Computed values

crystal	case	functional	remark	lg(k_fwd/s⁻¹) at 200 °C	lg(k_fwd/s⁻¹) at 300 °C	lg(k_fwd/s⁻¹) at 400 °C	log₁₀(k_−1/s⁻¹), reverse step, per site with θ = 1 for each reacting adsorbate, T = 300 °C
splitting of surface-bound CH3C(O)2CHC(CH3)O into surface-bound acac and one O adatom on the (110) face of molybdenum	acac: acetylacetonate	harmonic transition-state theory on r²SCAN+rVV10//rev-vdW-DF2	the same calculation in rev-vdW-DF2 missed its lab check on barriers	12.5	12.6	12.7	0.4